Relaxed structures from a DFT study of a Ga dangling bond (backed by three As) near the interface of Al2O3 on In0.5Ga0.5As(110)

They can include metastable forms and reference structures, such as a clean host or a free molecule. Learned potentials proposed many of the starting structures, and made any amorphous part.

A reaction's end (Al60As54Ga30H6In24NO90, net moment 1 μB), relaxed in r2SCAN:
265
Lattice="11.849 0 0 0 12.4576 0 0.4713 -0.3127 30.4117" pbc="T T T"
As 1.698 4.179 0.077
As 1.652 8.273 0.129
As 1.688 0.051 0.249
As 7.355 8.268 0.16
As 7.818 4.147 0.426
Ga 3.13 6.246 0.435
Ga 9.067 1.903 0.645
Ga 8.887 6.459 0.654
Ga 8.934 10.019 0.729
Ga 2.79 10.343 0.684
Ga 2.86 2.172 0.764
As 7.735 12.283 0.78
H 8.553 12.297 2.056
In 0.261 4.171 2.286
In 0.302 8.26 2.384
In 6.067 8.259 2.444
In 0.208 12.402 2.426
In 6.138 4.216 2.487
As 4.453 6.211 2.539
As 10.468 6.235 2.514
As 4.422 10.31 2.52
As 10.526 2.071 2.582
As 4.495 2.164 2.567
As 10.483 10.284 2.6
In 5.867 -0.018 2.666
As 1.724 4.174 4.511
As 7.676 8.3 4.535
As 1.76 -0.004 4.559
As 7.65 0.002 4.617
Ga 3.092 2.111 4.615
Ga 9.045 2.079 4.598
As 7.711 4.168 4.58
Ga 3.152 6.21 4.612
Ga 9.079 6.246 4.59
As 1.771 8.274 4.565
Ga 3.097 10.364 4.604
Ga 9.038 10.372 4.617
In 0.163 0.019 6.638
In 0.153 4.169 6.609
In 0.157 8.315 6.629
In 6.101 8.306 6.635
As 4.508 10.389 6.621
In 6.086 0.023 6.713
As 4.489 2.1 6.656
As 10.411 2.087 6.66
In 6.107 4.166 6.662
As 4.503 6.232 6.671
As 10.412 6.244 6.669
As 10.414 10.398 6.661
As 1.759 0.032 8.716
Ga 3.118 2.117 8.711
Ga 9.063 2.109 8.742
As 1.751 4.188 8.697
As 7.7 4.18 8.746
Ga 3.122 6.258 8.714
As 1.757 8.334 8.709
As 7.699 8.329 8.719
Ga 3.118 10.41 8.652
Ga 9.056 10.409 8.727
As 7.702 0.032 8.764
Ga 9.062 6.258 8.751
As 4.518 10.415 10.664
In 0.173 0.041 10.814
In 6.077 0.057 10.819
As 4.492 2.127 10.766
As 10.441 2.134 10.8
In 0.193 4.199 10.808
In 6.108 4.195 10.831
As 4.496 6.261 10.768
As 10.434 6.271 10.826
In 0.185 8.346 10.816
In 6.096 8.331 10.793
As 10.424 10.415 10.78
Ga 3.169 10.424 12.695
Ga 3.143 6.271 12.822
Ga 9.023 10.439 12.813
As 1.783 0.015 12.884
As 7.726 0.1 12.853
Ga 3.168 2.097 12.85
Ga 9.073 2.163 12.866
As 1.803 4.185 12.88
As 7.704 4.246 12.923
Ga 9.074 6.325 12.909
As 1.787 8.357 12.894
As 7.665 8.355 12.897
As 4.718 10.563 14.589
In 11.951 0.007 14.926
As 4.509 2.108 14.93
As 10.487 2.14 14.907
As 4.409 6.265 14.932
As 10.333 10.408 14.874
In 6.049 4.188 14.978
In 12.049 4.21 14.95
As 10.49 6.323 14.979
In 6.025 8.316 14.966
In 12.055 8.47 15.023
In 6.381 0.201 15.082
Ga 3.132 10.694 16.394
Ga 2.653 6.583 16.666
As 1.764 0.206 16.944
Ga 2.981 2.388 16.915
As 7.902 3.942 16.912
Ga 8.928 10.329 16.911
Ga 9.039 6.104 16.975
As 7.555 8.139 17.143
As 1.727 8.805 17.138
Ga 9.574 1.942 17.214
As 1.391 4.508 17.238
H 5.518 11.406 17.222
As 7.827 0.09 17.356
N 4.675 11.094 17.705
H 7.096 4.098 18.179
H 4.95 10.247 18.198
O 3.603 6.519 18.324
O 10.296 9.977 18.3
O 10.86 2.804 18.422
H 4.466 11.854 18.358
O 9.94 5.536 18.866
O 10.416 0.457 19.088
Al 11.312 4.436 19.104
O 5.024 3.922 19.245
Al 10.926 11.325 19.253
Al 2.104 0.055 19.385
O 3.62 1.012 19.393
Al 3.813 5.147 19.389
Al 3.791 7.722 19.597
Al 7.012 8.393 19.633
O 5.073 8.949 19.596
Al 9.703 9.059 19.72
O 8.01 9.835 19.686
O 0.752 11.145 19.725
O 8.714 7.617 19.892
Al 11.135 1.793 19.968
Al 4.029 2.542 20.094
O 2.749 3.975 20.209
O 3.146 10.974 20.216
O 6.193 11.424 20.192
O 1.079 1.328 20.301
Al 8.961 5.977 20.271
O 0.647 5.572 20.439
O 2.211 8.175 20.375
Al 6.241 3.932 20.539
O 4.491 6.391 20.532
Al 1.761 9.922 20.466
Al 4.791 10.464 20.533
O 7.321 5.327 20.572
O 11.263 8.473 20.648
O 5.949 2.229 20.655
O 10.829 3.543 20.726
O 10.029 10.668 20.794
Al 8.04 11.109 20.831
Al 6.198 0.556 20.851
Al 0.711 7.263 20.935
O 7.957 0.419 21.172
O 6.646 7.9 21.409
Al 1.666 4.518 21.507
Al 5.886 6.272 21.645
O 10.623 1.136 21.717
Al 1.833 1.732 21.837
O 3.502 2.209 21.836
O 9.787 5.875 21.894
O 5.446 4.478 22.02
Al 11.138 9.877 21.998
O 5.08 0.296 22.142
O 1.138 9.874 22.141
Al 8.957 1.333 22.246
Al 10.162 4.129 22.26
O 4.935 10.052 22.258
O 1.059 3.142 22.535
O 7.731 10.384 22.457
O 8.69 3.073 22.627
Al 6.446 9.15 22.639
O 2.594 5.366 22.745
O 0.509 6.987 22.737
O 1.387 0.438 22.994
Al 10.573 7.076 23.045
Al 11.432 0.36 23.078
Al 4.779 1.914 23.073
O 5.128 6.581 23.201
O 10.376 8.807 23.197
O 11.001 11.174 23.317
Al 4.7 11.517 23.349
Al 4.298 4.981 23.405
O 8.905 0.37 23.741
Al 1.911 9.611 23.719
O 11.064 4.318 23.757
O 6.423 1.89 23.916
Al 1.919 6.554 23.937
O 2.835 8.127 23.865
Al 7.923 11.322 23.997
Al 7.558 3.241 24.132
O 4.281 3.38 24.142
O 3.139 10.85 24.181
O 6.228 11.63 24.237
O 4.066 0.691 24.283
Al 0.424 2.936 24.331
O 6.127 8.649 24.268
O 11.152 1.489 24.401
Al 2.301 0.513 24.537
Al 4.473 7.609 24.462
Al 10.675 9.973 24.622
O 6.909 4.706 24.679
O 10.068 6.651 24.663
O 3.553 5.978 24.949
O 0.651 9.618 24.927
O 2.028 2.194 24.985
O 8.823 10.198 24.992
Al 5.982 0.622 25.312
Al 9.478 1.216 25.252
Al 11.18 5.267 25.297
O 8.78 2.852 25.375
O 0.855 6.333 25.408
Al 3.671 2.716 25.64
O 12.048 3.779 25.894
O 7.695 0.397 25.993
Al 6.507 8.435 25.986
Al 3.267 10.982 26.03
O 1.988 -0.256 26.085
O 7.478 6.943 26.145
Al 9.226 6.97 26.199
O 4.765 8.131 26.193
Al 6.81 5.242 26.317
O 4.889 11.38 26.343
O 5.046 1.777 26.401
O 10.736 10.274 26.394
Al 3.735 5.549 26.679
O 2.957 3.925 26.784
O 10.143 5.579 26.794
Al 0.614 9.9 26.79
Al 8.947 10.043 26.818
O 10.049 1.355 26.907
O 2.472 9.657 26.871
O 7.098 9.758 26.987
O 5.329 5.365 27.102
Al 8.943 2.987 27.179
Al 1.136 6.765 27.151
Al 1.286 3.618 27.295
O 9.416 8.318 27.31
O 7.687 4.24 27.51
O 2.85 6.901 27.461
O 12.108 8.224 27.59
Al 3.674 8.514 27.588
Al 5.713 10.676 27.738
Al 7.892 0.279 27.759
Al 1.726 0.264 27.89
O 0.916 1.923 27.853
O 0.693 5.226 27.966
O 0.464 11.397 27.993
O 9.046 11.41 28.009
Al 4.959 1.165 28.125
O 3.387 0.516 28.205
O 6.254 -0.182 28.334
Al 11.059 1.8 28.256
O 7.995 1.931 28.303
O 10.367 3.444 28.339
Al 10.814 5.149 28.377
Al 10.637 8.207 28.638
O 4.678 9.546 28.554
Al 10.695 11.433 28.806
Al 6.918 3.268 28.895
O 5.398 2.504 29.122
O 10.492 6.561 29.367
O 10.684 0.659 29.522
O 10.572 9.764 29.503
H 4.689 5.952 29.715

A reaction's end (Al60As54Ga30H6In24NO90, net moment 1 μB), relaxed in r2SCAN:
265
Lattice="11.849 0 0 0 12.4576 0 0.4713 -0.3127 30.4117" pbc="T T T"
As 1.683 4.13 0.118
As 1.65 8.226 0.173
As 7.363 8.267 0.179
As 1.651 12.433 0.294
As 7.824 4.143 0.42
Ga 3.122 6.192 0.471
Ga 9.081 1.899 0.632
Ga 8.9 6.46 0.656
Ga 8.943 10.033 0.723
Ga 2.798 2.096 0.816
Ga 2.761 10.297 0.775
As 7.738 12.281 0.794
H 8.552 12.299 2.072
In 0.254 4.13 2.325
In 0.299 8.22 2.42
In 6.143 4.168 2.488
As 10.464 6.199 2.539
In 6.077 8.217 2.463
In 0.2 12.357 2.478
As 10.515 2.032 2.606
As 4.483 2.121 2.597
As 4.461 6.166 2.571
As 10.473 10.244 2.625
As 4.428 10.262 2.58
In 5.866 12.401 2.684
Ga 9.043 2.023 4.626
As 1.728 4.123 4.551
As 7.704 4.109 4.603
Ga 3.159 6.158 4.645
Ga 9.076 6.188 4.615
As 1.776 8.223 4.603
As 7.675 8.243 4.567
Ga 9.033 10.317 4.639
As 1.766 12.405 4.605
As 7.644 12.405 4.647
Ga 3.1 2.061 4.667
Ga 3.102 10.313 4.662
In 0.159 4.101 6.647
In 0.168 -0.042 6.675
In 6.09 -0.038 6.75
As 4.489 2.038 6.73
As 10.41 2.023 6.698
In 6.112 4.1 6.696
As 4.505 6.166 6.713
As 10.413 6.175 6.702
In 6.104 8.239 6.666
In 0.154 8.251 6.655
As 4.512 10.325 6.688
As 10.416 10.338 6.687
As 1.749 4.111 8.747
As 1.761 8.258 8.739
As 7.711 8.254 8.747
Ga 3.127 10.333 8.725
As 1.769 -0.043 8.754
As 7.705 -0.039 8.806
Ga 3.12 2.046 8.798
Ga 9.071 2.035 8.788
As 7.702 4.101 8.789
Ga 3.124 6.178 8.755
Ga 9.069 6.178 8.787
Ga 9.064 10.34 8.752
As 4.535 10.329 10.746
In 0.186 -0.037 10.839
As 4.508 6.171 10.804
In 6.109 8.238 10.816
In 0.176 8.262 10.83
As 10.423 10.343 10.813
In 6.08 -0.015 10.862
As 4.483 2.044 10.885
As 10.439 2.044 10.866
In 0.201 4.104 10.862
In 6.111 4.098 10.876
As 10.436 6.174 10.873
Ga 3.21 10.339 12.802
Ga 8.975 10.37 12.812
As 1.824 -0.071 12.898
As 7.68 0.024 12.925
Ga 9.075 2.06 12.944
As 1.822 4.095 12.935
Ga 3.181 6.16 12.874
Ga 9.055 6.187 12.942
As 7.678 8.249 12.911
As 1.831 8.258 12.888
Ga 3.187 2.019 13.012
As 7.679 4.12 12.986
As 4.724 10.446 14.742
In 11.929 -0.1 14.838
In 11.885 8.339 14.836
As 10.289 10.342 14.848
As 10.508 2.047 14.985
In 0.247 4.099 15.018
As 4.494 6.168 14.961
As 10.465 6.155 15.005
In 6.103 8.228 15.021
In 6.104 4.074 15.117
In 6.375 0.074 15.21
As 4.507 2.019 15.162
Ga 3.258 10.683 16.648
Ga 2.756 6.399 16.693
As 1.782 8.643 16.712
As 1.633 0.022 16.936
Ga 8.96 10.238 16.937
Ga 2.829 2.137 17.043
As 7.98 3.815 16.995
Ga 9.037 6.024 17.033
As 7.615 8.075 17.161
As 1.503 4.32 17.299
As 7.874 -0.016 17.392
Ga 9.709 1.728 17.354
H 5.508 10.764 17.676
H 4.731 12.138 17.935
N 4.621 11.127 18.028
H 7.145 3.997 18.246
O 10.36 9.94 18.285
O 3.488 6.701 18.404
O 10.911 2.825 18.477
O 3.381 1.519 18.886
O 9.96 5.538 18.877
O 10.53 0.467 18.988
O 4.953 4.139 19.157
Al 11.32 4.449 19.203
H 3.109 9.536 19.167
Al 11.016 11.303 19.212
Al 2.098 0.141 19.365
Al 3.789 5.375 19.495
O 5.292 8.959 19.545
Al 3.776 7.981 19.639
O 0.844 11.092 19.639
Al 7.039 8.438 19.659
Al 9.728 9.089 19.747
O 8.064 9.873 19.682
O 8.731 7.643 19.84
Al 11.158 1.804 19.998
Al 4 2.736 20.003
Al 4.768 10.67 19.96
O 6.282 11.578 20.114
O 2.751 4.135 20.247
O 1.087 1.358 20.303
Al 8.966 6.022 20.27
O 5.916 2.314 20.359
Al 6.216 4.03 20.407
O 3.16 11.495 20.407
O 7.325 5.383 20.543
O 0.57 5.589 20.454
Al 2.003 10.023 20.461
O 4.511 6.587 20.568
O 2.16 8.144 20.554
O 11.198 8.45 20.707
O 10.11 10.732 20.747
Al 6.302 0.7 20.772
O 10.81 3.552 20.774
Al 8.021 11.203 20.762
Al 0.68 7.294 20.985
O 8.045 0.545 21.086
O 6.735 7.932 21.444
Al 1.629 4.581 21.533
Al 5.914 6.346 21.638
O 10.649 1.145 21.693
O 3.527 2.19 21.689
Al 1.853 1.76 21.83
O 5.403 4.507 21.924
O 9.76 5.919 21.899
Al 11.188 9.93 21.971
O 4.91 10.191 21.993
O 5.245 0.478 22.095
O 1.177 9.983 22.099
Al 8.994 1.389 22.245
Al 10.136 4.187 22.284
O 7.722 10.483 22.388
O 1.093 3.171 22.538
Al 6.362 9.29 22.504
O 8.694 3.114 22.641
O 2.575 5.434 22.739
O 0.474 6.997 22.773
O 1.393 0.488 22.988
Al 4.795 1.988 23.027
Al 10.543 7.147 23.029
Al 11.451 0.397 23.072
Al 4.715 11.588 23.13
O 5.171 6.583 23.214
O 10.394 8.877 23.19
O 11.008 11.226 23.302
Al 4.279 5.034 23.355
O 8.89 0.415 23.72
Al 1.927 9.677 23.669
O 11.077 4.361 23.75
O 2.829 8.178 23.833
O 6.405 1.961 23.938
Al 1.908 6.614 23.942
Al 7.896 11.365 23.95
Al 7.557 3.278 24.141
O 4.239 3.429 24.075
O 3.178 10.894 24.113
O 4.059 0.739 24.168
O 6.057 8.771 24.16
O 6.187 11.658 24.162
Al 0.419 2.975 24.325
O 11.138 1.536 24.379
Al 4.471 7.669 24.401
Al 2.327 0.555 24.503
O 10.062 6.7 24.649
Al 10.679 10.031 24.597
O 6.921 4.754 24.664
O 3.54 6.034 24.925
O 0.672 9.691 24.897
O 2.022 2.228 24.983
O 8.819 10.259 24.961
Al 9.458 1.246 25.237
Al 5.921 0.617 25.274
Al 11.186 5.328 25.282
O 8.789 2.893 25.37
O 0.857 6.387 25.422
Al 3.658 2.784 25.601
O 12.045 3.829 25.884
Al 6.509 8.529 25.868
Al 3.307 10.999 25.94
O 7.662 0.428 25.962
O 2.047 -0.215 26.053
O 7.473 7.026 26.073
O 4.781 8.183 26.129
Al 9.221 7.027 26.179
Al 6.815 5.316 26.29
O 4.899 11.476 26.319
O 4.976 1.796 26.361
O 10.739 10.306 26.375
Al 3.743 5.61 26.647
O 2.957 3.987 26.756
O 10.149 5.641 26.784
O 2.495 9.703 26.82
Al 0.631 9.942 26.753
Al 8.942 10.092 26.785
O 10.046 1.379 26.889
O 7.093 9.818 26.924
O 5.335 5.424 27.081
Al 8.947 3.042 27.161
Al 1.15 6.811 27.16
Al 1.29 3.663 27.27
O 9.411 8.367 27.304
O 7.698 4.309 27.491
O 2.868 6.958 27.454
Al 3.705 8.563 27.525
O 12.124 8.277 27.589
Al 7.882 0.328 27.724
Al 5.721 10.732 27.703
Al 1.742 0.31 27.816
O 0.918 1.963 27.822
O 0.708 5.264 27.971
O 0.474 11.455 27.954
O 9.041 11.454 27.987
Al 4.936 1.214 28.101
Al 11.06 1.837 28.231
O 6.249 -0.129 28.321
O 3.363 0.575 28.279
O 7.997 1.982 28.27
O 10.373 3.487 28.316
Al 10.821 5.194 28.361
O 4.697 9.585 28.501
Al 10.64 8.251 28.621
Al 10.699 11.472 28.771
Al 6.921 3.32 28.859
O 5.401 2.568 29.063
O 10.497 6.601 29.361
O 10.683 0.698 29.505
O 10.573 9.809 29.494
H 4.68 5.893 29.752

A reaction's end (Al60As54Ga30H6In24NO90, net moment 1 μB), relaxed in r2SCAN:
265
Lattice="11.849 0 0 0 12.4576 0 0.4713 -0.3127 30.4117" pbc="T T T"
As 1.698 4.179 0.077
As 1.651 8.273 0.129
As 1.687 0.05 0.248
As 7.355 8.269 0.16
As 7.818 4.147 0.426
Ga 3.129 6.246 0.436
Ga 9.067 1.903 0.645
Ga 8.887 6.46 0.654
Ga 8.934 10.019 0.729
Ga 2.79 10.343 0.684
Ga 2.859 2.171 0.763
As 7.735 12.283 0.781
H 8.554 12.298 2.056
In 0.262 4.171 2.286
In 0.302 8.26 2.384
In 6.067 8.259 2.444
In 0.208 12.402 2.426
In 6.138 4.216 2.487
As 4.453 6.211 2.54
As 10.468 6.235 2.514
As 4.421 10.31 2.52
As 10.526 2.072 2.582
As 4.495 2.164 2.566
As 10.482 10.284 2.6
In 5.867 -0.018 2.666
As 1.724 4.174 4.511
As 7.676 8.3 4.535
As 1.76 -0.004 4.558
As 7.65 0.002 4.617
Ga 3.092 2.111 4.615
Ga 9.045 2.079 4.598
As 7.711 4.168 4.58
Ga 3.152 6.21 4.613
Ga 9.08 6.246 4.59
As 1.771 8.274 4.565
Ga 3.097 10.364 4.603
Ga 9.038 10.372 4.617
In 0.163 0.019 6.639
In 0.154 4.169 6.609
In 0.157 8.314 6.629
In 6.101 8.305 6.635
As 4.508 10.389 6.621
In 6.087 0.023 6.713
As 4.489 2.099 6.655
As 10.411 2.087 6.659
In 6.107 4.166 6.662
As 4.504 6.231 6.671
As 10.412 6.244 6.669
As 10.415 10.398 6.661
As 1.76 0.032 8.716
Ga 3.118 2.117 8.71
Ga 9.063 2.109 8.742
As 1.752 4.188 8.697
As 7.701 4.179 8.746
Ga 3.123 6.258 8.714
As 1.757 8.333 8.709
As 7.699 8.328 8.719
Ga 3.119 10.409 8.652
Ga 9.057 10.408 8.727
As 7.703 0.032 8.764
Ga 9.063 6.258 8.751
As 4.518 10.415 10.664
In 0.174 0.04 10.814
In 6.078 0.056 10.819
As 4.492 2.126 10.765
As 10.442 2.133 10.8
In 0.194 4.199 10.809
In 6.108 4.194 10.831
As 4.497 6.26 10.768
As 10.435 6.27 10.826
In 0.186 8.345 10.816
In 6.097 8.33 10.793
As 10.425 10.415 10.78
Ga 3.17 10.422 12.695
Ga 3.169 2.096 12.849
Ga 3.144 6.27 12.823
Ga 9.024 10.438 12.813
As 1.784 0.014 12.884
As 7.727 0.099 12.852
Ga 9.074 2.162 12.866
As 1.803 4.183 12.881
As 7.706 4.245 12.923
Ga 9.075 6.324 12.909
As 1.788 8.356 12.894
As 7.666 8.354 12.897
As 4.719 10.561 14.59
In 11.953 0.006 14.926
As 4.51 2.106 14.928
As 10.488 2.139 14.908
As 4.409 6.263 14.933
As 10.334 10.407 14.874
In 6.05 4.186 14.977
In 12.05 4.208 14.952
As 10.491 6.322 14.979
In 6.026 8.314 14.966
In 12.056 8.469 15.023
In 6.382 0.2 15.08
Ga 3.131 10.695 16.393
Ga 2.652 6.582 16.666
As 1.764 0.207 16.944
Ga 2.985 2.388 16.916
As 7.902 3.941 16.912
Ga 8.928 10.329 16.91
Ga 9.039 6.103 16.974
As 7.556 8.138 17.143
As 1.728 8.805 17.138
Ga 9.575 1.94 17.215
As 1.392 4.508 17.24
H 5.517 11.41 17.222
As 7.827 0.09 17.355
N 4.673 11.097 17.705
H 7.094 4.098 18.178
H 4.951 10.25 18.197
O 3.604 6.519 18.324
O 10.296 9.978 18.3
O 10.86 2.804 18.422
H 4.465 11.856 18.359
O 9.94 5.536 18.866
O 10.415 0.458 19.087
Al 11.311 4.435 19.102
O 5.024 3.921 19.244
Al 10.926 11.325 19.253
Al 2.104 0.055 19.386
O 3.621 1.012 19.393
Al 3.813 5.146 19.388
Al 3.791 7.722 19.596
Al 7.012 8.393 19.633
O 5.073 8.95 19.596
Al 9.703 9.059 19.72
O 8.009 9.835 19.687
O 0.751 11.145 19.726
O 8.714 7.617 19.891
Al 11.135 1.793 19.968
Al 4.028 2.542 20.096
O 2.75 3.976 20.21
O 3.145 10.974 20.216
O 6.193 11.424 20.192
O 1.078 1.328 20.301
Al 8.961 5.977 20.271
O 0.648 5.573 20.44
O 2.212 8.175 20.375
Al 6.241 3.932 20.538
O 4.492 6.392 20.531
Al 1.761 9.922 20.466
Al 4.791 10.464 20.533
O 7.322 5.327 20.572
O 11.264 8.473 20.647
O 5.946 2.229 20.659
O 10.827 3.542 20.725
O 10.029 10.668 20.794
Al 8.04 11.109 20.831
Al 6.197 0.556 20.851
Al 0.712 7.263 20.936
O 7.956 0.42 21.172
O 6.647 7.901 21.408
Al 1.667 4.518 21.508
Al 5.886 6.273 21.645
O 10.622 1.135 21.716
Al 1.831 1.732 21.837
O 3.5 2.208 21.837
O 9.787 5.876 21.894
O 5.446 4.479 22.02
Al 11.138 9.878 21.998
O 5.078 0.295 22.142
O 1.138 9.874 22.141
Al 8.957 1.334 22.245
Al 10.162 4.13 22.26
O 4.934 10.052 22.258
O 1.058 3.142 22.535
O 7.731 10.385 22.456
O 8.69 3.073 22.627
Al 6.446 9.15 22.639
O 2.594 5.366 22.746
O 0.509 6.988 22.738
O 1.387 0.438 22.994
Al 10.573 7.076 23.045
Al 11.431 0.36 23.078
Al 4.779 1.914 23.073
O 5.127 6.582 23.201
O 10.376 8.808 23.196
O 11.001 11.174 23.317
Al 4.7 11.516 23.349
Al 4.298 4.982 23.406
O 8.904 0.37 23.74
Al 1.911 9.611 23.72
O 11.064 4.318 23.758
O 6.422 1.89 23.916
Al 1.919 6.554 23.938
O 2.835 8.127 23.865
Al 7.923 11.323 23.997
Al 7.557 3.241 24.132
O 4.28 3.38 24.142
O 3.14 10.849 24.182
O 6.227 11.63 24.237
O 4.066 0.692 24.283
Al 0.424 2.937 24.331
O 6.127 8.649 24.268
O 11.151 1.489 24.401
Al 2.3 0.514 24.537
Al 4.473 7.61 24.462
Al 10.675 9.973 24.622
O 6.906 4.706 24.678
O 10.068 6.651 24.663
O 3.554 5.978 24.95
O 0.651 9.618 24.928
O 2.028 2.194 24.985
O 8.823 10.199 24.992
Al 5.98 0.62 25.313
Al 9.477 1.217 25.251
Al 11.18 5.267 25.297
O 8.779 2.852 25.374
O 0.855 6.333 25.408
Al 3.671 2.716 25.639
O 12.047 3.779 25.895
O 7.694 0.397 25.993
Al 6.507 8.435 25.986
Al 3.267 10.983 26.03
O 1.988 -0.255 26.084
O 7.477 6.943 26.144
Al 9.226 6.97 26.199
O 4.765 8.132 26.193
Al 6.81 5.242 26.316
O 4.889 11.382 26.343
O 5.045 1.778 26.401
O 10.735 10.274 26.394
Al 3.735 5.55 26.68
O 2.957 3.925 26.784
O 10.142 5.579 26.794
Al 0.613 9.901 26.79
Al 8.947 10.043 26.817
O 10.048 1.356 26.907
O 2.472 9.658 26.871
O 7.098 9.758 26.987
O 5.329 5.366 27.103
Al 8.942 2.988 27.179
Al 1.136 6.765 27.152
Al 1.286 3.618 27.296
O 9.416 8.319 27.31
O 7.686 4.241 27.51
O 2.85 6.902 27.461
O 12.108 8.224 27.59
Al 3.674 8.515 27.588
Al 5.713 10.677 27.737
Al 7.892 0.28 27.758
Al 1.726 0.264 27.891
O 0.916 1.924 27.852
O 0.693 5.226 27.966
O 0.464 11.398 27.993
O 9.046 11.41 28.009
Al 4.959 1.166 28.125
O 3.387 0.517 28.204
O 6.253 -0.181 28.334
Al 11.059 1.801 28.256
O 7.994 1.932 28.303
O 10.366 3.445 28.339
Al 10.814 5.15 28.378
Al 10.637 8.207 28.638
O 4.678 9.547 28.554
Al 10.695 11.433 28.806
Al 6.917 3.269 28.895
O 5.398 2.505 29.122
O 10.491 6.561 29.367
O 10.684 0.66 29.521
O 10.572 9.765 29.503
H 4.689 5.952 29.717
